DFT results

The reaction HCl(g) → HCl(surface, split or whole) on 4H-SiC(0001), with one H on each top Si atom, after adsorbing 4.1 HCl per nm² (0.98 nm² cell) was studied in rev-vdW-DF2//r2SCAN+rVV10 (remark: r2SCAN+rVV10 missed its lab check on metals; a rebuilt layer, which a real surface needn't reach; on the hexagonally stacked one of this polytype's two terraces), where its mean reaction energy (from zero up to this coverage) equals -0.59 eV and its mean reaction energy (from 3.1 per nm² up to this coverage) equals -0.69 eV.

The reaction OH(surface) + HBr(g) → Br(surface) + H2O(g) on GaN(10-10) with one OH on each top Ga and one H on each top N, after 6.1 OH per nm² are replaced by Br (0.99 nm² cell) was studied in rev-vdW-DF2//r2SCAN+rVV10 (remark: not checked against measurements), where its mean reaction energy (from zero up to this coverage) equals -0.38 eV and its mean reaction energy (from 4.1 per nm² up to this coverage) equals -0.12 eV.

Within r2SCAN+rVV10, the reaction H2O(g) → O(surface) + H2(g) on H-terminated Ge(100)-(2×1) (one H on each dimer atom) after adsorption of 3.1 O per nm² (1.28 nm² cell) (remark: this method missed its lab check on metals; a rebuilt layer, which a real surface needn't reach) is found to have a mean reaction energy (from zero up to this coverage) of -0.18 eV.

The reaction NH3(g) → N(surface) + 3/2 H2(g) on N/W(110) with 1.2 N atoms nm⁻² adsorbed on the originally clean surface (0.85 nm² cell) was studied in rev-vdW-DF2//r2SCAN+rVV10 (remark: r2SCAN+rVV10 missed its lab check), where its mean reaction energy (from zero up to this coverage) equals -1.11 eV.

Within r2SCAN+rVV10, the reaction S(g) → S(surface) on TiSi2(C54)(001), rearranged from the bare surface, at 7.7 adsorbed S per nm² (1.57 nm² cell) (remark: not checked against measurements; a rebuilt layer, which a real surface needn't reach) is found to have a mean reaction energy (from zero up to this coverage) of -4.98 eV.

The reaction 1/2 I2(g) → I(surface) on initially clean Si(100)-p(2×2) with buckled dimers after adsorption of 8.5 I atoms per nm² (1.18 nm² cell) was studied in RPBE//r2SCAN+rVV10 (remark: r2SCAN+rVV10 missed its lab check on metals; a rebuilt layer, which a real surface needn't reach), where its mean reaction energy (from zero up to this coverage) equals -0.86 eV and its mean reaction energy (from 6.8 per nm² up to this coverage) equals 0.85 eV.